## aniline adsorbed on bare C54-TiSi2(001), coverage 0.64 per nm², intact
r2SCAN+rVV10 results
remark: the thin slab distorts; the surface is metastable, as it has a lower form; a bond of the surface opens
net Bader charge of the adsorbate: -0.04 e
ΔΦ$_{ads}$: -0.48 eV

## SiI$_2$OH/t-WSi$_2$(112) (Si-terminated)
rev-vdW-DF2 results
remark: some starts fell apart, so it may be short-lived
net Bader charge of the adsorbate: -0.27 e
ΔΦ upon adsorption (1 adsorbate per 1.24 nm²): -0.10 eV
harmonic ν$_{max}$ of the adsorbate: 3412 cm^-1

## NH2 adsorbed on Ru(0001) precovered with 1.3 (EtCp) per nm², 1.59 nm² cell
rev-vdW-DF2 results
net Bader charge of the adsorbate: -0.35 e
work-function difference between the surface with and without the adsorbate: -0.13 eV
harmonic ν$_{max}$ of the adsorbate: 3406 cm^-1

## SiMe3(OEt) adsorbed on bare Mo(110), coverage 0.89 per nm², intact
r2SCAN+rVV10 results
net Bader charge of the adsorbate: -0.14 e
ΔΦ$_{ads}$: -1.37 eV